Computed values

[PBE0-D3(BJ)//ωB97X-D3(BJ)] gas-phase ion-pair formation e⁻ + PdCpH → PdCp⁺ + H⁻ + e⁻ (remark: not checked against measurements): thermodynamic threshold energy at 0 K = 8.63 eV
[r2SCAN-D4//ωB97X-D3(BJ)] the gas-phase dissociative ionization e⁻ + Co(CO)2(NO)(SMe2) → Co(CO)2(SMe2)⁺ + NO + 2 e⁻ (remark: not checked against measurements): thermodynamic threshold energy at 0 K = 9.14 eV
[r2SCAN-D4//ωB97X-D3(BJ)] the gas-phase dissociative ionization e⁻ + GeMe(NMe2) → GeMe + NMe2⁺ (rearranged) + 2 e⁻ (remark: not checked against measurements): thermodynamic threshold energy at 0 K = 9.12 eV
[PBE0-D3(BJ)//ωB97X-D3(BJ)] gas-phase dissociative electron attachment e⁻ + RhCp(vtms)(CO) → Rh(vtms)(CO)⁻ + Cp, vtms: vinyltrimethylsilane (remark: not checked against measurements): thermodynamic threshold energy at 0 K = 1.69 eV
[B2GP-PLYP-D3(BJ)//ωB97X-D3(BJ)] gas-phase dissociative ionization e⁻ + MeSH → SMe⁺ (rearranged) + H + 2 e⁻, parent molecule: methanethiol (remark: not checked against measurements): thermodynamic threshold energy at 0 K = 11.46 eV
[PBE0-D3(BJ)//ωB97X-D3(BJ)] gas-phase dissociative electron attachment e⁻ + ZrCl4(NCMe) → ZrCl3(NCMe)⁻ + Cl, NCMe: acetonitrile (remark: not checked against measurements): thermodynamic threshold energy at 0 K = 1.64 eV
[PBE0-D3(BJ)//ωB97X-D3(BJ)] gas-phase dissociative ionization e⁻ + YCp2(SiH3) → YCp2 + SiH3⁺ + 2 e⁻ (remark: not checked against measurements): thermodynamic threshold energy at 0 K = 11.00 eV
[ωB97M-V//ωB97X-D3(BJ)] gas-phase dissociative ionization e⁻ + PMe2(OiPr) → PMe2 + OiPr⁺ (rearranged) + 2 e⁻ (remark: not checked against measurements): thermodynamic threshold energy at 0 K = 9.26 eV